| Formula | Symmetry | Functional | Result |
|---|---|---|---|
| Co3 Ge5 Tb2(011) surface | Ibam, orthorhombic | DFT-r2SCAN | work function 4.1 eV |
| Ag1 Cs2 Nb1 Se4 | Fddd, orthorhombic | DFT-r2SCAN | shear modulus 7 GPa; Young's modulus 18 GPa |